First-principles data

Crystal, Symmetry, System, Functional, Remark, Result
SrPbHf2O6, Imm2, -, DFT-HSE06, -, "computed direct gap Eg,dir 4.859 eV"
hexagonal zirconium monoxide, -, [0001]–[1-100] shear strain: +1.8%, PET-OMat-S (machine-learned potential), without LO-TO splitting, maximum zone-center phonon frequency (no LO-TO splitting) 536 1/cm